First-principles data

* CsTl2MgCl5 (cesium thallium magnesium chloride) (Immm): r2SCAN+rVV10 mean Bader basin volume (Cs) 37.6 Å³, mean Bader basin volume (Tl) 32.2 Å³, mean Bader basin volume (Mg) 5.4 Å³, mean Bader basin volume (Cl) 31.2 Å³
* Sc-Co-Ga compound ScCo2Ga (P4/mmm): r2SCAN meta-GGA sunlight absorbed by an opaque piece 45 %, daylight through a 10 nm film 17 %, width of hyperbolic range 0.00 eV, mean interband ε2 from 800 to 2500 nm 35